{"compound": "Ge segregant at the N-terminated Ru(0001)/TiN(111) coincidence interface", "system": "most stable site, one solute atom per 1.01 nm², matched at 16:13 surface cells, rotated by 13.9°, TiN strained by 0.3% and 0.3%", "method": "r2SCAN meta-GGA", "remark": "an idealized interface, with no sites tried inside the TiN", "shortest Ge-N distance from the solute [Å]": 1.95, "shortest Ge-Ru distance from the solute [Å]": 2.63, "Bader charge of the Ge solute [e]": 0.58, "Voronoi volume of the Ge solute [Å³]": 13.1}